## ordered Hg0.5Cd0.5S (Cm, #8), neutral mercury-site vacancy (V_Hg) (site 2 of 3), 36-atom cell
B3LYP results
remark: doubtful
net spin moment of the cell: 2 μB

## 2H-WSe2, neutral tungsten-site vacancy (V_W), under +2.4% of biaxial strain in the (0001) plane, 24-atom cell
optB88-vdW results
remark: doubtful: the moment doesn't fit the electron count, so bands are partly filled on this k-mesh
net spin moment of the cell: 1.482 μB
largest spin moment on one atom: 0.266 μB

## ordered Hf0.75Ti0.25O2 (Fmm2, #42), substitutional bismuth on the hafnium site (Bi_Hf) (8-fold site), 1 in 6
HSE06 results
remark: doubtful
net spin moment of the cell: 0.000 μB
largest spin moment on one atom: 0.000 μB

## Ag5O6I (R-3c), neutral O interstitial, 24-atom cell
LDA results
net spin moment of the cell: 2.097 μB
largest spin moment on one atom: 0.577 μB

## NaCl-type RbBr, neutral bromine-site vacancy (V_Br), 32-atom cell
PBE results
remark: doubtful
net spin moment of the cell: 0.936 μB

## ScInAlN3 (P3m1, #156), substitutional lead on the indium site (Pb_In), 1 in 4
PBE results
remark: doubtful: the moment doesn't fit the electron count, so bands are partly filled on this k-mesh
net spin moment of the cell: 0.626 μB
largest spin moment on one atom: 0.125 μB

## ZrTiS4 (P-3m1), neutral Ti vacancy, 24-atom cell
vdW-DF-C09 results
remark: doubtful: the moment doesn't fit the electron count, so bands are partly filled on this k-mesh
net spin moment of the cell: 0.951 μB
largest spin moment on one atom: 0.147 μB

## ZrCoNiSi2 (I-4m2, #119), substitutional scandium on the zirconium site (Sc_Zr), 1 in 5
r2SCAN results
remark: doubtful
net spin moment of the cell: 5.849 μB

## Ba2SrHfTi2O9 (P3m1), neutral Sr interstitial, 30-atom cell
rSCAN results
remark: doubtful
net spin moment of the cell: 0.221 μB
largest spin moment on one atom: 0.382 μB

## rhombohedral BiFeO3, substitutional tin on the bismuth site (Sn_Bi), 1 in 6
PBE results
remark: doubtful
net spin moment of the cell: 0.072 μB
largest spin moment on one atom: 3.609 μB

## BiInSe3, neutral indium-site vacancy (V_In) in a sheet, 35-atom cell
PBEsol results
remark: doubtful: the moment doesn't fit the electron count, so bands are partly filled on this k-mesh
net spin moment of the cell: 2.497 μB
largest spin moment on one atom: 0.307 μB

## tetragonal MgH2, substitutional indium on the magnesium site (In_Mg), 1 in 16
r2SCAN results
remark: doubtful: the moment doesn't fit the electron count, so bands are partly filled on this k-mesh
net spin moment of the cell: 0.556 μB
largest spin moment on one atom: 0.158 μB

## NaLiTa2O6 (R3, #146), neutral tantalum-on-lithium antisite (Ta_Li), 40-atom cell
PBE results
remark: doubtful: the moment doesn't fit the electron count, so bands are partly filled on this k-mesh
net spin moment of the cell: 0.738 μB
largest spin moment on one atom: 0.073 μB

## zinc-blende BeSe, neutral interstitial lithium atom (Li_i), 32-atom cell
r2SCAN results
remark: doubtful
net spin moment of the cell: 0.352 μB
largest spin moment on one atom: 0.007 μB

## SrAu2O4 (I41/a, #88), neutral native gold interstitial (Au_i), 28-atom cell
r2SCAN results
net spin moment of the cell: 1 μB
largest spin moment on one atom: 0.161 μB

## Cd3Zn3S4Se2 (P3m1), neutral Zn vacancy (next to 1 S and 3 Se), 36-atom cell
LDA results
remark: doubtful: the moment doesn't fit the electron count, so bands are partly filled on this k-mesh
net spin moment of the cell: 1.145 μB
largest spin moment on one atom: 0.245 μB